At the N12 level, a Sn substitutional on Ge (Sn_Ge) in Ga1 Ge1 V4 (P4/mmm) (1 out of 4) shows a DOS within ~0.4 eV of EF of 0.788 states/eV per atom.
According to GGA-PBEsol, Sr3HfV2O9 (P-3m1) has a DOS within ~0.4 eV of EF of 0.267 states/eV per atom, a near-EF spin polarization of 35.00 % and a maximum spin magnetic moment on a single atom of 0.665 Bohr magnetons.
According to r²SCAN, a Sn substitutional on Al (Sn_Al) in Al1 Ge2 In1 Sr1 (P3m1) (1 out of 9) has a DOS within ~0.4 eV of EF of 0.126 states/eV per atom.
According to r2SCAN-L, a neutral V vacancy (site 1 of 2) in V2HfTa2C5 (R3m) (40-atom cell) has a DOS within ~0.4 eV of EF of 0.350 states/eV per atom.
According to r²SCAN, Hf2 Sc2 Zr1 (R-3m) has a DOS within ~0.4 eV of EF of 1.409 states/eV per atom.
According to r²SCAN, a S substitutional on Se (S_Se) (4-fold site) in Chevrel-phase Mo6BiSe8 (1 out of 16) (remark: doubtful: the cells may differ in a second way, such as a distortion that only some of them made, so their differences needn't come from the stated change) has a DOS within ~0.4 eV of EF of 0.363 states/eV per atom.
At the OFR2 level, Hf1 Ni4 Pt1 (F-43m) shows a DOS within ~0.4 eV of EF of 1.095 states/eV per atom.
At the GGA-PBEsol level, a Sn substitutional on Ge (Sn_Ge) (next to 5 Ge, 2 Nb and 3 Ti) in Ge6 Nb2 Ti1 (C222) (1 out of 24) shows a DOS within ~0.4 eV of EF of 0.337 states/eV per atom.
According to HISS, a vanadium substitutional on Ti in B1 Ni2 Rh4 Ti2 (I4/mmm) (1 out of 8) has a DOS within ~0.4 eV of EF of 0.385 states/eV per atom.
According to optB88-vdW, Al1 Pt1 Zr1 (P-62m) has a DOS within ~0.4 eV of EF of 0.610 states/eV per atom.
At the r²SCAN level, a neutral Mn vacancy (Vac_Mn) (next to 1 Mn, 7 Ru and 6 V) in Mn3 Ru3 V2 (R3m) (supercell of 32 atoms) (remark: doubtful) shows a DOS within ~0.4 eV of EF of 0.821 states/eV per atom, a near-EF spin polarization of 7.17 %, a total spin moment ms of the cell of 38.2 Bohr magnetons and a maximum spin magnetic moment on a single atom of 3.770 Bohr magnetons.
According to GGA-PBEsol, a Hf substitutional on Ni (Hf_Ni) in L12 Ni3Fe (Pm-3m) (1 out of 24) has a DOS within ~0.4 eV of EF of 0.906 states/eV per atom, a near-EF spin polarization of -56.67 % and a maximum spin magnetic moment on a single atom of 2.863 Bohr magnetons.
According to HSE, Cu10Sn5Te13I2 (P1) (close pair) (remark: doubtful: the average over energy may be far from the value at the Fermi level itself, and can even change the other way) has a DOS within ~0.4 eV of EF of 0.156 states/eV per atom.
At the OFR2 level, a neutral Hf vacancy (V_Hf) in Hf1 N2 Sc1 (R-3m) (supercell of 28 atoms) shows a DOS within ~0.4 eV of EF of 0.160 states/eV per atom.
According to HSE, an Y substitutional on Zr (Y_Zr) in Ge3 Ta2 Zr3 (P63/mcm) (1 out of 12) has a DOS within ~0.4 eV of EF of 0.414 states/eV per atom.
According to GGA-PBEsol, a neutral Al self-interstitial (Al_i) in Al1 O1 Zr3 (Cmcm) (supercell of 30 atoms) has a DOS within ~0.4 eV of EF of 0.602 states/eV per atom.
At the r²SCAN level, an O substitutional on N (O_N) (site 1 of 7) in Hf3 N7 Ti4 (R3m) (doped with 14.3% oxygen) shows a DOS within ~0.4 eV of EF of 0.406 states/eV per atom.
According to r²SCAN, C3 O2 Ti6 (C2/m) has a DOS within ~0.4 eV of EF of 0.367 states/eV per atom.
At the r²SCAN level, a neutral Y vacancy (Vac_Y) in Al4 V2 Y1 (I4/mmm) (supercell of 28 atoms) shows a DOS within ~0.4 eV of EF of 0.675 states/eV per atom.
At the BEEF-vdW level, a neutral Y vacancy (V_Y) in Al1 Ir1 Ni1 Y2 (Imm2) (supercell of 30 atoms) shows a DOS within ~0.4 eV of EF of 0.697 states/eV per atom.
At the AM05 level, neutral antisite Al on the Co sublattice (Al_Co) in Al5 Co1 Y1 (P4/mmm) (supercell of 28 atoms) shows a DOS within ~0.4 eV of EF of 0.345 states/eV per atom.
At the LDA level, a Sb substitutional on Te (Sb_Te) (site 2 of 3) in Hf2 S1 Te3 (Pm) (1 out of 12) shows a DOS within ~0.4 eV of EF of 0.299 states/eV per atom.
At the r²SCAN level, neutral antisite In on the Nb sublattice (In_Nb) in In1 Mg2 Nb1 Rh4 (P4/mmm) (supercell of 32 atoms) shows a DOS within ~0.4 eV of EF of 0.252 states/eV per atom.
According to HISS, Cu4 Zn3 (I4/mmm) has a DOS within ~0.4 eV of EF of 0.199 states/eV per atom.
At the HSE03 level, CaMg6Y (P-6m2) shows a DOS within ~0.4 eV of EF of 0.604 states/eV per atom.
At the optB88-vdW level, Ti8TaW27 (P3m1) shows a DOS within ~0.4 eV of EF of 0.746 states/eV per atom.
According to r²SCAN, neutral antisite La on the In sublattice (La_In) in In1 La1 Rh1 (P31m) (supercell of 27 atoms) has a DOS within ~0.4 eV of EF of 0.690 states/eV per atom.
At the HSE level, a Cd substitutional on Mn (Cd_Mn) in orthorhombic MnAl6 (1 out of 6) shows a DOS within ~0.4 eV of EF of 0.254 states/eV per atom.
According to r2SCAN-L, Al2 Hf6 Pt1 (P-62m) has a DOS within ~0.4 eV of EF of 0.819 states/eV per atom.
According to r²SCAN, a C substitutional on N (C_N) (site 1 of 2) in Hf5 N6 Sc1 (C2/m) (1 out of 18) has a DOS within ~0.4 eV of EF of 0.270 states/eV per atom.
At the rMS-RPBEl level, Co1 Mo1 Ru1 Ti3 (P4mm) shows a DOS within ~0.4 eV of EF of 0.756 states/eV per atom.
At the vdW-DF-C09 level, a Cd substitutional on Mg (Cd_Mg) in La1 Mg2 Zn3 (P6/mmm) (1 out of 12) shows a DOS within ~0.4 eV of EF of 0.445 states/eV per atom.